[EAM (force field)] tetragonal Zr4FeCu3(110) surface (P4/mmm), 6.8-Å-thick slab: surface energy σ = 2.12 J/m²
[r²SCAN] tetragonal Ag2Cu(110) surface (P4/nmm), 8.0-Å-thick slab: surface energy σ = 1.13 J/m²
[HISS] monoclinic YScO4(010) surface (Cm), 7.1-Å-thick slab (remark: doubtful: it includes the strain energy of another functional's geometry): surface energy σ = 1.37 J/m²
[PET-MAD-S 1.6 (machine-learned potential)] cubic RuSeTe(001) surface (P2_13), 12.3-Å-thick slab: surface energy σ = 0.96 J/m²
[HSE12s] Ti3Al (I4/mmm), (100) surface, 3.9 Å film (remark: doubtful: it includes the strain energy of another functional's geometry): surface energy σ = 1.88 J/m²
[HSE] tetragonal Li2SnF6 (lithium hexafluorostannate) (P4_2/mnm), (001) slab, 18.4-Å-thick slab: surface energy σ = 0.22 J/m²
[r2SCAN+rVV10] anti-B-sesquioxide-type magnesium nitride(100) surface, 15.3-Å-thick slab (remark: doubtful: it includes the strain energy of another functional's geometry): surface energy σ = 1.77 J/m²
[BEEF-vdW] tetragonal CoNi2(001) surface (I4_1/amd), 5.2-Å-thick slab (remark: doubtful: it includes the strain energy of another functional's geometry): surface energy σ = 2.40 J/m²